Simulation summary

substitutional Cu (for Al) at the Al3Sc/wurtzite-AlN (111)/(000-1) coincidence interface, AlN N-terminated, areal solute density 1/1.16 nm⁻², commensurate 4:13 surface cells, θ = 13.9°, ε(AlN) = 3.2%, 3.2% by RPBE (remark: the same calculation in r2SCAN missed its lab check; an idealized interface, with no sites tried inside the AlN; the conductor would break within itself first; the fracture surfaces are metastable) -> solute-induced change in the work of separation per solute atom in the Rice-Wang model, solute on the Al3Sc side after fracture (negative = embrittling) 0.00 eV
zinc-blende GaAs (F-43m), Si on As's site next to a vacancy of As, charge +1, spin 1/2, about Cs symmetry, nucleus: Ga with 3 As at 2.45 to 2.46 Å, with the most spin by HSE06 hybrid DFT (remark: this charge is never the stable one; the isotropic part lacks core polarization) -> gallium-69 hyperfine parameter along the principal axis of weakest coupling 717 MHz, ⁶⁹Ga A-tensor eigenvalue of intermediate magnitude 717 MHz, principal value of A(⁶⁹Ga) with the greatest magnitude 927 MHz
rutile (TiO2), point defect Ir_Ti, q = +3, S = 1, near-D2h (mmm) point group by HSE06 hybrid DFT (remark: the ground state is unsure) -> total net spin on iridium atoms 1.05 electrons, total net spin on oxygen atoms 0.95 electrons, total net spin on titanium atoms 0.00 electrons
acetylacetone (enol) adsorbed on fluorinated α-Al2O3(1-102), with 8.2 terminal F and 8.2 bridging F per nm², coverage 0.82 per nm², intact by RPBE-D3//r2SCAN+rVV10 (remark: not checked against measurements; the surface is metastable, as it has a lower form; a bond of the surface opens) -> adsorption energy (negative if bound) -2.16 eV
one H atom in Ru(10-10) (substitutional site, top surface layer), side-of-vacancy site for H, vacancy formation energy included by BEEF-vdW on rescaled rev-vdW-DF2 geometries (remark: the same calculation in rev-vdW-DF2 missed its lab check on pure metals; metastable, as the impurity lies lower away from the site) -> replacement energy of Ru by H, with ½ H2(g) as the H source and solid Ru as the Ru reservoir 0.67 eV, energy of segregation from the corresponding site 4.6 Å deep to this site (negative if favorable) -1.97 eV
NiSi (Pnma), dissolved Hf, rich limits set by the pure elements or spontaneous vacancies, ignoring other compounds by PBEsol on r2SCAN geometries (remark: the same calculation in r2SCAN missed its lab check; this route is in doubt) -> equilibrium activation energy Q for diffusion via Ni vacancies in the Ni-rich limit, measured from its lowest-energy site 6.11 eV, equilibrium activation energy for diffusion by the Ni vacancy mechanism, relative to its most stable site (Si-rich limit) 2.56 eV
NiAl (Pm-3m), Sn migration by the vacancy mechanism, starting from Sn on Ni's site and a vacancy of Ni, whose lowest pair has Sn moved to Al's site, rich limits set by the pure elements or spontaneous vacancies, ignoring other compounds by PBEsol on r2SCAN geometries (remark: the same calculation in r2SCAN missed its lab check; an upper bound; diffusion in real samples may be far faster) -> Q with thermal equilibrium vacancies (Ni-rich limit) 3.04 eV, Q with thermal equilibrium vacancies (Al-rich limit) 1.92 eV
amorphous In-Ga-Zn oxide (In:Ga:Zn = 3:2:1), Ga atom (bonded to 4 O; 2.79 Å from the defect) at interstitial H (charge +1; as a hydroxyl; nearest metals Ga at 2.4 Å, Zn at 2.5 Å, Ga at 2.8 Å, Zn at 2.9 Å and Ga at 3.1 Å) by r2SCAN meta-GGA (remark: such values missed their lab check; a learned potential made the glass; the sign means little, as η is near 1) -> ⁷¹Ga quadrupolar coupling constant C_Q -8.3 MHz, η_Q 0.96
hydrogen-passivated Ge(100)-2×1 surface with one hydrogen atom on each dimer atom, etch step (*Ge)2(*GeH)Ge(OCH3) + HF(g) → (*Ge)2GeF(OCH3) + *GeH2 (HF breaking the Ge-Ge dimer bond), simulation box with 1.28 nm² in-plane area by HSE06-D3(BJ)//r2SCAN+rVV10 with a ωB97M-V cluster correction (remark: r2SCAN+rVV10 missed its lab check on barriers) -> activation energy E_a with respect to the adsorbed reactant state 1.67 eV, TS energy relative to isolated reactants 1.12 eV, ΔE‡_rev 1.73 eV
α-quartz GeO2 (P3121), Hf on Ge's site next to interstitial H, charge +1, C1 symmetry, local vibrational mode: the 2nd highest of 3, a bend or wag of H across its bond to O by HSE06 at r2SCAN's lattice -> vibrational frequency in the harmonic approximation 1286 1/cm
a CuInP2S6-type monolayer of AgSbP2S6, relaxed from a polar start by r2SCAN+rVV10 (remark: not checked against measurements; it has no polar well) -> shortest Ag–S bond length for 6-coordinate Ag 2.77 Å, maximum Ag-S distance for Ag with 6 neighbors 2.78 Å, Sb–S distance at Sb with 6 neighbours 2.78 Å
4H-SiC (P63mc) doped with magnesium to 3.0×10²¹ cm⁻³ (6.25% of the carbon sites), periodic array of neutral dopants, site beside 4 Si (quasi-cubic), at the undoped r2SCAN lattice, site symmetry 1, no spin-orbit coupling by LAK on r2SCAN geometries (remark: not checked against measurements; the structure may be peculiar to so small a cell; another form is close in energy, and other methods may prefer it) -> calculated mean position of the lowest impurity band within the gap above E_VBM 1.08 eV, calculated lower band edge of the lowest impurity band inside the band gap above the valence-band top 0.50 eV, calculated E_IB,top − E_VBM for the lowest in-gap impurity band 1.51 eV, occupation of the lowest dopant-induced band in the gap 100 %, share on Mg of the lowest impurity band in the gap 5 %, Mg-neighbor share of the lowest in-gap impurity band 51 %
molybdenite (MoS2) (P6_3/mmc), Nb_Mo–H_i center, 2H polytype, at the measured lattice, charge 0, atom: S with 2 Mo at 2.41 Å and 1 Nb at 2.43 Å, 2.4 Å from the defect by r2SCAN meta-GGA -> ground-state Bader charge of S -0.69 e, shift in the QTAIM atomic charge of S from its value in the defect-free crystal -0.07 e
cubic diamond (C), Be_C–Vac_C center, charge -3, spin 1/2, about Cs symmetry, nucleus: Be with 3 C at 1.78 to 1.82 Å, part of the defect, 2.2 Å from the atom with the most spin by DD-PBE0 on HSE06 geometries -> isotropic part of the beryllium-9 hyperfine coupling tensor 6.47 MHz, ⁹Be dipolar HFC constant A_dip (A∥ = A_iso + 2A_dip) 0.56 MHz, ⁹Be quadrupole coupling constant 0.39 MHz, spin density integrated over the atom's Voronoi cell -0.002 electrons
the reaction SiH2I2* → SiH2I* + I* on Si-terminated PtSi(011) (axes b < a < c) precovered with 5.1 F per nm², 1.58 nm² cell by r2SCAN+rVV10//rev-vdW-DF2 (remark: the same calculation in rev-vdW-DF2 missed its lab check on clean surfaces' barriers; it may split as it lands; the barrier may be too high, as the path starts above the reactants' lowest state; the surface itself rearranges; the layer rearranges into a higher form than its reference, and a lower one may exist) -> forward activation barrier from the adsorbed reactant 1.18 eV
a Ga vacancy near the interface of HfO2 on GaN(0001), 6.1 Å into the GaN from interface 1, the Ga face, (0001), of GaN against HfO2, at a site bonded to 4 N by HSE06 hybrid DFT (remark: one site in one model; the defect moves or rebonds away from this site) -> total spin magnetisation in charge state +3 0.00 Bohr magnetons, shortest N···N separation across the vacancy, charge state +3 1.26 Å